{"compound": "Si (Fd-3m) doped with 1.56 at.% substitutional Bi (7.7×10²⁰ cm⁻³)", "system": "periodically doped with neutral impurities, r2SCAN cell parameters from before doping, excluding SOC", "method": "LAK on r2SCAN geometries", "remark": "the same calculation in HSE06 missed its lab check; the mass is rough, as the band is strongly mixed", "electron Drude effective mass [m_0]": 0.382, "unscreened free-carrier plasma energy [eV]": 1.67}
{"compound": "O interstitial in amorphous In-Ga-Zn-O (In:Ga:Zn = 1:3:2)", "system": "at a site where it rests at charge 0 as a peroxide ion, with O bonded to Ga at 1.87 Å, Zn at 2.13 Å, In at 2.46 Å, and O bonded to In at 2.18 Å, In at 2.26 Å", "method": "HSE06", "remark": "a learned potential made the glass; not checked against measurements, and a related check on crystals missed; one site in one model", "trap level E_t − E_v (0/-2) [eV]": 1.65}
{"compound": "OH adsorbate on the silicon-terminated (111) face of CoSi2 already covered by 16.1 additional silicon atoms per square nanometer", "system": "1.12 nm² of surface per periodic cell", "method": "optB88-vdW//rev-vdW-DF2", "remark": "the same calculation in rev-vdW-DF2 missed its lab check on clean surfaces", "formation energy relative to H2O(g) and H2(g) [eV]": -1.13, "weakening of adsorption relative to the clean surface (positive if weaker) [eV]": -0.37}
{"compound": "gas-phase protolysis Ru(dmpd)2 + HCl → Ru(dmpd)Cl + Hdmpd", "system": "Hdmpd: 2,4-dimethyl-1,3-pentadiene, dmpd: 2,4-dimethylpentadienyl", "method": "transition-state theory with Eckart tunneling on ωB97M-V//ωB97X-D3(BJ)", "remark": "this method missed its lab check on rates", "log10 per-collision reaction probability (HPL, 100 °C)": -10.4, "log10 per-collision reaction probability (HPL, 200 °C)": -9.1, "log10 per-collision reaction probability (HPL, 300 °C)": -8.2, "log10 per-collision reaction probability (HPL, 400 °C)": -7.6}
{"compound": "gaseous Nb(O)H2⁻", "system": "anion of: dihydridooxoniobium", "method": "ωB97M-V//ωB97X-D3(BJ)", "ground state multiplicity M": 3}
{"compound": "one In atom on free-standing monolayer 1T-SnS2 with two S vacancies, one in each face and as close as they can be", "method": "r2SCAN+rVV10", "remark": "this method missed its lab check", "E_b at the lowest-energy site, relative to the free atom (positive = bound) [eV]": 2.38, "E_TS − E_free atom for penetration through the sheet [eV]": -0.85, "energy change on moving one In atom from the bulk to its most stable site [eV]": 0.26, "energy relative to bulk In at the transition state for passing through [eV]": 1.80, "energy of the lowest-energy site referenced to the adatom on the pristine sheet [eV]": -0.11, "energy difference between the penetration transition state and an adatom on the pristine sheet, positive if the transition state is higher [eV]": 1.43}
{"compound": "e + GeBr2 → Br + GeBr+ + 2e (dissociative ionization, gas phase)", "method": "CCSD(T)//ωB97X-D3(BJ)", "remark": "not checked against measurements", "thermochemical reaction threshold ΔE(0 K) [eV]": 10.67}
{"compound": "free-standing (100) slab of polar orthorhombic (Pca21) ZrO2 with 6 cation layers", "system": "c as the polar axis, uptake of 2 HF per surface in a 26 Å² cell", "method": "r2SCAN+rVV10", "remark": "not checked against measurements", "average bond length of surface F bonded to 1 cation [Å]": 1.98, "average partial charge (Bader) on surface F attached to 1 cation [e]": -0.74, "average bond length d_avg of surface F coordinated to 2 metal atoms [Å]": 2.14, "average Bader charge of surface F_2c [e]": -0.78, "average bond length d_avg of surface O coordinated to 3 metal atoms [Å]": 2.14, "average Bader charge of surface O_3c [e]": -1.34}
{"compound": "(101)-oriented α-cristobalite SiO2 with a single-silanol surface concentration of 4.9 × 10¹⁴ cm⁻²", "system": "O atom (in Cl2H2MoO2; bonded to H and Mo; one of 2 alike) of the adsorbed product of the step O-MoCl3(OH)* + H2O → O-MoCl2(OH)2* + HCl (earlier: MoCl5 binds at O-H and loses Cl as HCl, then H2O replaces the grafted group's Cl with OH, releasing HCl), surface coverage 0.61 nm⁻²", "method": "r2SCAN+rVV10", "remark": "the product may have lower forms", "bond distance R(O–H) [Å]": 0.97, "bond distance R(O–Mo) [Å]": 1.88, "vertical distance above the highest heavy atom of the adsorbate-free surface [Å]": 1.0}
{"compound": "amorphous InGaZnO4 of low density (5.24 g/cm³)", "system": "Zn atom (bonded to 3 O; to 4 O without the defect; 2.60 Å from the defect) at an O vacancy holding one H (charge +1; as H on metal; the missing O was bonded to 2 Ga and 2 Zn; nearest metals Ga at 1.8 Å, Ga at 1.9 Å, Zn at 2.6 Å, Zn at 3.3 Å and Zn at 3.6 Å)", "method": "HSE06 on r2SCAN geometries", "remark": "such values missed their lab check; a learned potential made the glass", "⁶⁷Zn C_Q [MHz]": 56.0}
{"compound": "Al3Ti", "space_group": "I4/mmm", "system": "native titanium interstitial (Ti_i), Strukturbericht D0_22", "method": "RPBE + defect scattering theory", "remark": "not checked against measurements; a host atom left its site as it relaxed", "direction-averaged residual resistivity per atomic percent in the dilute limit [μΩ cm per at.%]": 33.9}
{"compound": "clean copper (111) surface", "system": "RuO4 adsorbed on a full inhibitor layer of butanoic acid (bound by nPrCOOH → C4H7O2* + ½ H2; 6.1 per nm²), less one molecule per cell,, 1.48 nm² supercell, gas pressure 10 Pa", "method": "transition-state theory on r2SCAN+rVV10", "remark": "not checked against measurements; it binds more strongly between the inhibitors; the adsorbed precursor is ionized, so this holds only at about one per cell; with estimated vibrations", "log10 of the equilibrium site occupancy (fraction of sites) by the intact molecule at 250 °C, neglecting reactions": -2.5}
{"compound": "gas-phase reaction Si(CH3)3(NHSi(CH3)3) + Si(CH3)(OSiH3)3 → Si(CH3)4 + Si(CH3)3(NHSi(OSiH3)3)", "system": "second reactant: a molecular model of a methyl; surface modeled: a low-k organosilicate", "method": "transition-state theory with Eckart tunneling on PW6B95-D3(BJ)//ωB97X-D3(BJ)", "remark": "not checked against measurements", "log₁₀[k_∞(100 °C)/(cm³ molec⁻¹ s⁻¹)]": -50.8, "log₁₀[k_∞(200 °C)/(cm³ molec⁻¹ s⁻¹)]": -44.1, "log₁₀[k_∞(300 °C)/(cm³ molec⁻¹ s⁻¹)]": -39.6, "log₁₀[k_∞(400 °C)/(cm³ molec⁻¹ s⁻¹)]": -36.5}
{"compound": "gaseous HNsBu2", "system": "name: di-sec-butylamine", "method": "binary-encounter-Bethe (BEB) theory on Hartree-Fock orbitals with an ωB97M-V threshold", "remark": "not checked against measurements", "electron-impact ionization rate constant (Maxwellian EEDF, T_e = 2 eV) [m³/s]": 4.7e-16, "electron-impact ionization rate constant (Maxwellian EEDF, T_e = 3 eV) [m³/s]": 3.8e-15, "electron-impact ionization rate constant (Maxwellian EEDF, T_e = 5 eV) [m³/s]": 2.6e-14, "electron-impact ionization rate constant (Maxwellian EEDF, T_e = 10 eV) [m³/s]": 1.5e-13}
{"compound": "amorphous phase of In-Ga-Zn-O with 1:3:6 cation stoichiometry", "system": "Zn atom (bonded to 4 O; 3.34 Å from the defect) at interstitial H (charge -1; as H on metal; nearest metals Ga at 1.6 Å, Zn at 2.0 Å, Zn at 2.1 Å, Zn at 3.2 Å and Zn at 3.3 Å)", "method": "r²SCAN", "remark": "not checked against measurements; a learned potential made the glass; usually not the lowest form at this charge; without the cell's charged background, about 0.2 eV higher per unit of positive charge; with the core hole its sign may differ", "Zn 1s binding energy shift without final-state effects, relative to the Zn average in the defect-free film [eV]": -0.50, "initial-state Zn 1s core-level shift (CLS) from the same atom's binding energy in the pristine structure [eV]": -0.55}
{"compound": "a-Al2O3 (7.2 OH/nm²)", "system": "MoO2Br2 adsorbed on a full inhibitor layer of acetic acid (bound by AcOH + OH* → C2H3O2* + H2O; 5.4 per nm²), cell footprint 1.11 nm²", "method": "transition-state theory on rev-vdW-DF2//r2SCAN+rVV10", "remark": "not checked against measurements; one patch of a glass that a learned potential made; the reference layer relaxed to a lower form; the slab has a lower form; with estimated vibrations", "Arrhenius activation energy of molecular desorption at 400 °C [eV]": 0.71, "log10(k_des/s⁻¹) for molecular desorption at 250 °C": 10.8, "log10(k_des/s⁻¹) for molecular desorption at 400 °C": 12.3}
{"compound": "amorphous SiN:H containing 20 at.% hydrogen (modeled as Si44N62H26)", "system": "reaction Si-H + HBr → Si-Br + H2 of one molecule with one Si-H bond, for a single 1.48 Å bond chosen for its low-energy transition state, bond lengths at the attacked atom Si–H 1.48 Å and Si–N 1.74, 1.75 and 1.78 Å, departing H bound to 1 Si", "method": "r2SCAN+rVV10", "remark": "this method missed its lab check on reaction energies; the glass is a bond-switching model", "reaction energy (relative to the gas-phase molecule and pristine glass, by-product in the gas phase, negative if exothermic) [eV]": -0.85}
{"compound": "the gas-phase reaction WMe6 + H2O → WMe5(OH) + CH4", "method": "r2SCAN-D4//PBE0-D3(BJ)", "remark": "not checked against measurements; the barrier from the reactants' complex may be much higher", "enthalpy of activation at 298 K (one step, relative to separated reactants) [kJ/mol]": 27.2}
{"compound": "gas-phase dissociation NiCp → Ni + Cp", "method": "B2GP-PLYP-D3(BJ)//ωB97X-D3(BJ)", "remark": "not checked against measurements", "ΔE_diss(0 K) [eV]": 2.89}
{"compound": "N_Si + H near the Al2O3/Si(001) interface", "system": "3.5 Å into the silicon from its upper (001) interface with Al2O3 (interface 1)", "method": "HSE06", "remark": "one site in one model; a metastable level; this method missed its lab check", "defect level (-1/-2) above E_V of silicon [eV]": 1.12}
{"compound": "ScAl7N8", "space_group": "Cm", "system": "aluminum-site ruthenium (Ru_Al), ordered-alloy cell, site 2a, N coordination number 4, mean interatomic distance to these N atoms 1.91 Å", "method": "r²SCAN", "remark": "the spin is unsure", "N_unpaired (q = +3)": 2, "N_unpaired (q = +2)": 1, "N_unpaired (q = +1)": 0.0, "N_unpaired (q = 0)": 1, "N_unpaired (q = -2)": 3, "N_unpaired (q = -3)": 2}
{"compound": "gaseous Ni(PMe3)", "system": "name: (trimethylphosphine)nickel", "method": "binary-encounter-Bethe (BEB) theory on Hartree-Fock orbitals with an ωB97M-V threshold", "remark": "not checked against measurements; its ionization threshold is unsure; Hartree-Fock's electronic state may differ from DFT's; a ground state's spin is unsure", "electron-impact TICS at 8 eV [Å²]": 0.843, "electron-impact TICS at 10 eV [Å²]": 1.39, "electron-impact TICS at 12 eV [Å²]": 1.83, "electron-impact TICS at 15 eV [Å²]": 2.86, "electron-impact TICS at 20 eV [Å²]": 5.57, "electron-impact TICS at 30 eV [Å²]": 9.96}
{"compound": "gaseous ZnHI", "system": "name: hydridoiodozinc", "method": "ωB97M-V//ωB97X-D3(BJ)", "remark": "not checked against measurements; probably a little low, as the bonds to iodine come out too short", "vertical photodetachment energy of the anion [eV]": 1.50}
{"compound": "zinc-blende GeSi", "system": "silicon-site sodium (Na_Si)", "method": "r²SCAN", "sodium Bader net charge at a total defect charge of 0 [e]": 0.79, "sodium Bader net charge at a total defect charge of -2 [e]": 0.79}
{"compound": "zircon-type HfSiO4", "system": "oxygen-site nitrogen (N_O), ground-state structure at each charge state q", "method": "DD-r2SCAN", "remark": "not checked against measurements", "Ω_rel for q = -1 with E_F at the valence-band maximum [Å³]": 3.2, "charge-state -1 relaxation volume, Fermi level pinned to the conduction band edge [Å³]": -0.7, "dE_f/dε_∥ ((001) biaxial strain, tension positive, charge state -1, E_F = E_VBM) [meV/%]": -48, "strain derivative of the defect formation energy for uniaxial stress along [100] (tensile strain positive), charge state -1, E_F at the VBM, minimum over defect orientations [meV/%]": -24, "max. dE_f/dε over orientations (uniaxial stress ∥ [100], tensile ε > 0, q = -1, E_F = E_VBM) [meV/%]": -21}
{"compound": "gas-phase reaction TiF → Ti + F", "method": "PBE0-D3(BJ)", "Ti-F internuclear distance to the outgoing ligand in the undissociated reactant [Å]": 1.798, "total Wiberg-Mayer bond order to the leaving ligand": 0.80, "relaxed force constant of the dissociating bond [N/m]": 357, "net Bader charge on the leaving group in the reactant [e]": -0.74, "bond snapping energy (electronic, unrelaxed fragments) [kJ/mol]": 590}
{"compound": "non-polar orthorhombic (Pbcn) HfO2 with Sc on 3.12% of the cation sites and F on 1.56% of the anion sites", "system": "stress-free, one quasi-random Hf31ScO63F cell", "method": "r2SCAN+rVV10", "F effective coordination number": 2.9, "average bond length l_av of F [Å]": 2.207}
{"compound": "TaSi2", "space_group": "P6222", "system": "slip along [0001] on the (01-10) plane, slip between atomic layers separated by 0.66 Å", "method": "LDA on r2SCAN geometries", "remark": "not checked against measurements", "γ_usf with in-plane atomic positions held fixed and relaxation along the plane normal [mJ/m²]": 3253}
{"compound": "gas-phase EI fragmentation pathway SiHF2Br + e⁻ → SiF2Br + H⁺ + 2e⁻", "method": "B2GP-PLYP-D3(BJ)//ωB97X-D3(BJ)", "remark": "not checked against measurements", "thermochemical reaction threshold ΔE(0 K) [eV]": 17.55}
{"compound": "amorphous In-Ga-Zn oxide (In:Ga:Zn = 3:1:1)", "system": "O atom (neighbours In at 2.05 Å (which has 5 O), In at 2.25 Å (5 O), In at 2.27 Å (5 O), In at 2.32 Å (6 O)), defect-free, quenched sample 1, 1 eV broadening, energy scale calibrated to ZnO's measured peak", "method": "r2SCAN with half a core hole", "remark": "not checked against measurements; a learned potential made the glass", "O K-edge absorption cross section at the 1st of 3 peaks [Mb]": 1.28, "oxygen K-edge photoabsorption cross section at peak 2 of 3 [Mb]": 1.05, "O K-edge XANES intensity at the top of peak 3 of 3 (as a cross section) [Mb]": 0.47}
{"compound": "gaseous InH2Br⁺", "system": "doublet, cation of: bromodihydridoindium", "method": "ωB97X-D3(BJ)", "central atom–ligand distance d(In–H) [Å]": 1.666, "In–Br interatomic distance [Å]": 2.789, "angle between the In–Br and In–H bonds [degrees]": 98, "bond angle ∠(H–In–H) [degrees]": 165}
{"compound": "wurtzite-type AlN with scandium substituted on 29.2% of the cation sites", "system": "σ = 0, single SQS configuration, Al34Sc14N48", "method": "r2SCAN+rVV10", "crystallographic density [g cm⁻³]": 3.377, "ω_eff,⊥ of the polar phonons (⊥ c) [cm-1]": 621, "effective polar-mode frequency along the c-axis [cm-1]": 509}